r2SCAN+rVV10 with HSE06 band edges predicts that O replacing Cl in AcCl3 (P63/m) has a number of unpaired electrons in the +2 charge state of 1, a number of unpaired electrons in the +1 charge state of 0.00, a number of unpaired electrons in the 0 charge state of 1 and a number of unpaired electrons in the -1 charge state of 0.00.
hybrid DFT (HSE06) predicts that the complex formed by As replacing Si and As replacing Si in quartz (SiO2) (P3221) has a binding energy Eb (isolated defects minus complex) for p-type limit, EF = Ev of -1.12 eV.
hybrid DFT (HSE06) predicts that As on the In site in InAsS4 (I-4) (remark: further charges may be stable) has a transition level ε(+2/0) measured from the VBM of 0.88 eV, a transition level ε(+2/0) measured down from the CBM of 2.05 eV, a transition level ε(0/-2) measured from the VBM of 2.55 eV and a transition level ε(0/-2) measured down from the CBM of 0.39 eV.
DFT (r2SCAN) predicts that the CoLaGe3(001) surface (I4mm) (terminated by 2 Ge over Co and, on the other side, terminated by Ge over La) has a surface energy γ̄ (mean of top and bottom surfaces) of 1.44 J/m² and a mean tensile surface stress averaged over in-plane directions of 0.7 N/m.
hybrid DFT (HSE06) predicts that an Y monovacancy in In3Sc2YSe6 (C2/m) has a transition level ε(0/-1) measured from the VBM of 0.00 eV, a transition level ε(0/-1) measured down from the CBM of 0.73 eV, a transition level ε(-1/-2) measured from the VBM of 0.00 eV, a transition level ε(-1/-2) measured down from the CBM of 0.73 eV, a transition level ε(-2/-3) measured from the VBM of 0.02 eV and a transition level ε(-2/-3) measured down from the CBM of 0.71 eV.
r2SCAN with HSE06 band edges gives Mo replacing vanadium in VMg2N3 (Cmc21) (remark: further charges may be stable) a transition level ε(+1/0) measured from the VBM of 2.42 eV and a transition level ε(+1/0) measured down from the CBM of 0.63 eV.
r2SCAN+rVV10 gives LaPb6O7Cl (C2/m) an energy of exfoliation of 22.1 meV Å⁻², an energy of exfoliation of 55 meV per atom, a monolayer IP of 4.62 eV and a single-layer electron affinity of 1.96 eV.
DFT (r2SCAN) gives a neutral Pt monovacancy in Pt5La (P6/mmm) (Wyckoff 2c, x = 1/3, y = 2/3, z = 0, Pt-rich growth) an unrelaxed defect formation energy of 1.24 eV and a ΔM_net of 0.0 Bohr magnetons.